First-principles data

Formula, Space group, System, Theory, Remark, Result
Ge14Sb2Se19, R3, far pair, rVV10, "doubtful: the cells may differ in a second way, such as a distortion that only some of them made, so their differences needn't come from the stated change", pair interaction energy (negative = attractive) -0.517 eV
manganese platinum selenide MnPtSe4, "C2/m, no. 12", -, r²SCAN, not the ground state, total magnetic moment per atom 0.51 μ_B/atom
Sc2MoGa5, I4mm, "(100) surface, 9.2 Å film", r²SCAN, -, work function Φ 4.44 eV
strontium rhodium nickel antimonide Sr2Rh4NiSb3, "P-4m2, no. 115", "neutral missing Sr atom (VSr), 30-atom cell", r²SCAN, doubtful, net spin magnetic moment per cell 2.724 μB